thermal ALD of NiSi on Ni/Si-terminated NiSi(010) (axes b < a < c) from Ni(acac)2, then SiCl4, then H2, doses: 10 Pa for 2 s then 100 Pa for 10 s then 100 Pa for 10 s, with 5 s purges, acac: acetylacetonate | a mean-field microkinetic model on optB88-vdW//rev-vdW-DF2 (worse than guessing on published processes) (remark: this model missed its lab check; the precursor already loosens a ligand as it lands; the model has no sink for the precursor's carbon, so any that stays limits growth; saturation is unsure, as dense layers rebuild the surface; no growth of NiSi, with solid SiO2 favoured; that may be false, as this functional puts deposition too far uphill) | net Ni loading per cycle at T = 400 °C 0.00 atoms/nm² | net Si loading per cycle at T = 400 °C 0.00 atoms/nm²
thermal ALD of Ni on Ni(111) from Ni(EtCp)2, then O2, then CH3OH, doses: 10 Pa for 2 s then 100 Pa for 10 s then 100 Pa for 10 s, with 5 s purges | a mean-field microkinetic model on rev-vdW-DF2 (worse than guessing on published processes) (remark: this model missed its lab check; may miss an oxide, with no Hubbard U; the model has no sink for the precursor's carbon, so any that stays limits growth; saturation is unsure, as dense layers rebuild the surface; no growth of Ni, with solid NiO favoured; that may be false, as this functional puts deposition too far uphill) | net Ni loading per cycle at T = 100 °C 0.00 atoms/nm²